Calculated properties

Pb6Cr2Mo (C222, orthorhombic) by PET-OMat-S (machine-learned potential) (remark: not the ground state; without LO-TO splitting) -> ω_max(Γ) 126 cm^-1
Zr2CN (P4/mmm, tetragonal) by LDA (remark: without LO-TO splitting) -> ω_max(Γ) 531 cm^-1
Zr3HfO8 (R-3m, rhombohedral) by MACE-MPA-0 (machine-learned potential) (remark: without LO-TO splitting) -> ω_max(Γ) 647 cm^-1
brookite TiO2 (Pbca), +3% biaxial strain in the (100) plane, other dimensions held by PBE (remark: without LO-TO splitting) -> ω_max(Γ) 769 cm^-1 [experiment: unstrained TiO2 (rutile, P42/mnm): highest zone-centre phonon = 826 cm⁻¹ (single crystal, B2g mode)]